DFT results

| compound | case | method | remark | result |
|---|---|---|---|---|
| NO adlayer on the Ru(0001) surface | periodic surface cell of 1.02 square nanometres | r2SCAN+rVV10//rev-vdW-DF2 | - | average E_ads at 15.7 adsorbates/nm², negative for exothermic adsorption -2.41 eV |
| 1,3-cyclohexadiene overlayer on rhodium(111) | 1.57 nm² cell, chd: 1,3-cyclohexadiene | optB88-vdW//rev-vdW-DF2 | not checked against measurements; at best metastable in rev-vdW-DF2; a forced packing, past saturation | average E_ads at 4.5 adsorbates/nm², negative for exothermic adsorption -0.65 eV |
| an adlayer of PF3 on Mo(110) | 1.12 nm² cell | rev-vdW-DF2 | at best metastable in rev-vdW-DF2; a forced packing, past saturation | average E_ads at 7.1 adsorbates/nm², negative for exothermic adsorption -0.79 eV |